| Formula | Symmetry | Case | Method | Remark | Result |
|---|---|---|---|---|---|
| interstitial N at the coincidence interface of C54 TiSi2(001) with two sheets of graphene | - | most stable interstitial site, one solute atom per 0.59 nm², matched at 1:4 surface cells, rotated by 0.1°, graphene strained by -2.8% and -3.4%, with a the shortest axis and c the longest | r2SCAN+rVV10 | not checked against measurements; an idealized interface, with no sites tried inside the graphene | segregation energy referenced to an interstitial site in bulk TiSi$_{2}$ (negative values favor segregation) -1.93 eV |
| amorphous 2:3:1 indium-gallium-zinc oxide | - | O atom (bonded to 1 In, 1 Ga and 1 Zn at 1.86 to 2.04 Å), quenched structure 2, no defects | r2SCAN with semicore states | such values missed their lab check; a learned potential made the glass | nuclear quadrupole coupling constant C_Q of ¹⁷O 4.91 MHz |
| hydrogenated amorphous silicon carbon nitride (SiCN:H) with 39 at.% H (model composition Si$_{36}$N$_{22}$C$_{28}$H$_{54}$) | - | reaction Si-N + H2O → Si-OH + H-N of one molecule with one Si-N bond, one Si–N bond (1.77 Å) selected for a low-lying TS, with 2 N and 2 C on the attacked Si, and 1 H and 2 Si on the leaving N, whose other bonds make angles of 116° and 118° with it | PBE0-D3(BJ) on r2SCAN+rVV10 geometries | the same calculation in r2SCAN+rVV10 missed its lab check on reaction energies; the glass is a bond-switching model | energy of the product minus that of the free molecule plus the empty glass -1.00 eV |
| cubic Cu | Fm-3m, no. 225 | cleavage fracture on a (111) plane decorated with Se_Cu substitutional defects, Se coverage 4.52 atoms nm⁻² or 1 per 4 primitive 1×1 cells, no net cell charge, cleavage through a 2.06 Å interlayer gap | RPBE on rescaled r2SCAN geometries | the same calculation in r2SCAN missed its lab check | change in relaxed cleavage energy per selenium atom (energy of segregation from the crystal to the cleaved surface, negative means embrittlement) -1.52 eV; relative change in relaxed W$_{sep}$ vs. the pure crystal -46.8 % |
| [Cr(HO$_{2}$)(OH)(H$_{2}$O)$_{4}$]+ (solvent: water) | - | octahedral, quartet, ligand bound by 1 O, protonated at O; ligand, in any protonation state: peroxide | ωB97M-V/SMD//B3LYP-D4 with 12 explicit outer waters | - | combined IAO charge of all outer-sphere H2O molecules 0.35 e |
| a-SiO$_{2}$ (4.1 OH/nm²) | - | dichlorobis(cyclopentadienyl)hafnium adsorbed on a full inhibitor layer of acetic acid (bound by AcOH + OH* → C2H3O2* + H2O; 3.4 per nm²), simulation cell cross-section 1.45 nm² | rev-vdW-DF2//r2SCAN+rVV10 | not checked against measurements; one patch of a glass that a learned potential made; the slab has a lower form | molecular E$_{ads}$, negative for exothermic adsorption -0.84 eV |
| isolated Kr⁰–Pd⁰ atom pair | - | different orbitals for different spins, lowest state found | scalar-relativistic Hartree-Fock | unlike r2SCAN's | number of excess majority-spin electrons at a distance of 0.4 Å 2; number of excess majority-spin electrons at a distance of 0.6 Å 2; number of excess majority-spin electrons at a distance of 0.7 Å 2 |
| wurtzite-structure Al$_{0.67}$Sc$_{0.33}$N with 8.33% of its cation sites occupied by Ga | - | stress-free, one Al$_{28}$Sc$_{16}$Ga$_{4}$N$_{48}$ SQS, most favourable unconstrained ferroelectric reversal path identified in a cell of 48 f.u. | r2SCAN+rVV10 | not checked against measurements | energy barrier to polarisation reversal, ΔE$_{b}$ 65.6 meV per formula unit |
| wurtzite AlN alloyed with Ca and Ge at 8.33% and 8.33% of the cation sites, respectively | - | fully relaxed Al$_{40}$Ca$_{4}$Ge$_{4}$N$_{48}$ supercell, one special quasi-random structure | r2SCAN+rVV10 | - | CN_eff(N) 3.7; average bond distance of N to its bonded neighbors 1.899 angstrom |
| B3 AlAs | - | rhodium replacing aluminum | r2SCAN with HSE06 band edges | - | max. stable charge state q 2 e; lowest stable net charge -1 e |
| interstitial H near the interface of amorphous Al2O3 on β-Ga2O3(-201) | - | 1.2 Å into the amorphous Al2O3 from interface 2, bonded to 1 O at charge +1, bonded to 1 Ga at charge -1 | DFT (r2SCAN) | one site in one model; a metastable level in HSE06; the same calculation in HSE06 missed its lab check | ε(0/-1) above the β-Ga$_{2}$O$_{3}$ valence band maximum 1.43 eV |
| tetragonal (P42/nmc) HfO2 with Y on 6.25% of the cation sites and compensating vacancies on 1.56% of the O sites | - | clamped to the polar phase's (111) plane at +2% biaxial strain, in its own lowest orientation, one quasi-random Hf30Y2O63 cell | HSE06 on r2SCAN+rVV10 geometries | not checked against measurements; the tetragonal cell is distorted, and is tetragonal only on average | computed band gap (counting any defect levels) 5.95 eV |
| dissociative electron ionisation of an isolated CHClI$_{2}$ molecule into CClI$_{2}$⁺, atomic hydrogen and 2 outgoing electrons | - | - | PBE0-D3(BJ)//ωB97X-D3(BJ) | - | thermochemical onset at 0 K 11.34 eV |
| gaseous RuOI | - | name: iodooxoruthenium | ωB97M-V//ωB97X-D3(BJ) | a ground state's spin is unsure | ground-state 2S + 1 value 4 |
| wurtzite AlN alloyed with Zn and W at 25% and 8.33% of the cation sites, respectively | - | fully relaxed Al$_{32}$Zn$_{12}$W$_{4}$N$_{48}$ supercell, one special quasi-random structure | r2SCAN+rVV10 | not checked against measurements | lattice parameter a 3.172 angstrom; unit-cell parameter c 5.077 angstrom |
| gas-phase dissociative ionization e⁻ + ZnCl(NEt2) → Zn(NEt2)⁺ + Cl + 2 e⁻ | - | - | B2GP-PLYP-D3(BJ)//ωB97X-D3(BJ) | not checked against measurements | thermochemical onset at 0 K 11.70 eV |
| reaction of H$_{3}$PO$_{4}$ with VO(OH)$_{2}$–OVO(OH)$_{2}$ (model compound for V$_{2}$O$_{5}$) that cleaves the V–O linkage in aqueous solution | - | +3 explicit H₂O, c(etchant) = 1 mol/L, metal first coordinates the entering group, alternative to the most favorable path found | LC-ωPBE-D3(BJ)/SMD//B3LYP-D4 | this method missed its lab check; the metal has fewer neighbors than in many solids, so may react far more easily than its film; the metal may hold too few waters; ωB97M-V's barriers on metals are below measured ones; forms with a further bridge, which can be much lower, were left out | Gibbs energy of activation at 25 °C taken as the largest increase from the reactants or any preceding minimum 46.9 kJ/mol |
| gas-phase H$_{2}$O activation by Ru(CO)$_{3}$ through oxidative addition to yield RuH(OH)(CO)$_{3}$ | - | - | ωB97X-D3(BJ) | - | ΔS‡(298 K, 1 bar) relative to separated reactants on the singlet surface -151.2 J/(mol K); ΔE$_{ZPE}$ (singlet TS minus separated reactants) -0.4 kJ/mol |
| polar orthorhombic (Pca21) ZrO$_{2}$ with Ca on 3.12% of the cation sites and compensating vacancies on 1.56% of the O sites | - | epitaxially strained to the (111) plane of the polar phase at +1% biaxial strain, in its own lowest-energy orientation, single Zr$_{31}$CaO$_{63}$ SQS | r2SCAN+rVV10 | not checked against measurements | smallest pseudocubic lattice constant 5.087 angstrom; intermediate-length cell edge in the pseudocubic setting 5.117 angstrom; max(a$_{pc}$, b$_{pc}$, c$_{pc}$) 5.295 angstrom |
| 3C-SiC | F-43m, no. 216 | nitrogen interstitial defect, 3C polytype, charge 0, spin 1/2, about C2v symmetry, nucleus: Si with 4 C at 1.88 to 1.89 Å, 3.1 Å from the atom with the most spin, mean of 2 alike | DD-PBE0 on HSE06 geometries | - | ∫(ρ↑ − ρ↓) dV over the atom's Voronoi cell 0.001 electrons |
| gas-phase dissociative electron attachment e⁻ + ZnEt(iPr) → Zn(iPr) + C2H5⁻ | - | - | r2SCAN-D4//ωB97X-D3(BJ) | not checked against measurements | thermochemical onset at 0 K 2.91 eV |
| polar orthorhombic (Pca21) Hf$_{0.5}$Zr$_{0.5}$O$_{2}$ with Ca on 3.12% of the cation sites and compensating vacancies on 1.56% of the O sites | - | (001) film with ε$_{xx}$ = ε$_{yy}$ = +1% in the film plane, one quasirandom Zr$_{16}$Hf$_{15}$CaO$_{63}$ supercell, monodomain, index 1 for the long axis, index 3 for the polarization direction relative to fluorite | r2SCAN+rVV10 | not checked against measurements | piezoelectric coefficient e$_{33}$ -1.67 C/m2; piezoelectric coefficient e$_{31}$ -1.86 C/m2; piezoelectric coefficient e$_{32}$ -1.70 C/m2; piezoelectric coefficient e$_{15}$ -0.33 C/m2; piezoelectric coefficient e$_{24}$ 0.57 C/m2 |
| orthorhombic TaRuSi | Ima2, no. 46 | r²SCAN geometry, c < a < b setting | DFT-PBEsol | - | G/A (ballistic) across (001) 0.170 ×10¹⁵ S/m²; G/A (ballistic) across (100) 0.460 ×10¹⁵ S/m²; G/A (ballistic) across (010) 0.197 ×10¹⁵ S/m²; G/A (ballistic) across (110) 0.406 ×10¹⁵ S/m²; G/A (ballistic) across (101) 0.334 ×10¹⁵ S/m²; G/A (ballistic) across (011) 0.185 ×10¹⁵ S/m² |
| m-HfO$_{2}$ | - | defect pair of an oxygen vacancy and a hydrogen interstitial defect, charge -2, spin 1/2, on the O site with 4 Hf at a mean 2.20 Å, about C1 symmetry, nucleus: O with 4 Hf at 2.06 to 2.31 Å and 1 H at 2.21 Å, 4.02 Å from the atom with the most spin | PBEsol on HSE06 geometries | - | isotropic hyperfine parameter a for ¹⁷O -4.87 MHz; oxygen-17 anisotropic hyperfine constant b, defined by A∥ = a + 2b -2.48 MHz; ¹⁷O quadrupole coupling constant -0.85 MHz; ∫(ρ↑ − ρ↓) dV over the atom's Voronoi cell 0.036 electrons |